With mBEEF, we obtain for a Br-on-Te substitution (site 1 of 2) in PtY6Te3S2 (C2/m) (substitution level 1/12) (remark: doubtful: it includes the strain energy of another functional's geometry) a substitution energy of 0.4 eV.
With r²SCAN+rVV10, we obtain for a Ni-on-Pt substitution in platinum silicide (Pt2Si3) (P63/mmc) (substitution level 1/16) a substitution energy of 0.4 eV.
With DFT-LDA, we obtain for a S-on-As substitution (site 2 of 2) in Ga6P3As2Sb (Cm) (substitution level 1/6) (remark: doubtful: it includes the strain energy of another functional's geometry) a substitution energy of -0.1 eV.
Calculations on an In-on-Ga substitution (site 2 of 3) in intermetallic Zr2RuGa8 (P4/mmm) (substitution level 1/32) with PET-OMAD-S (machine-learned potential) yield a substitution energy of 0.4 eV.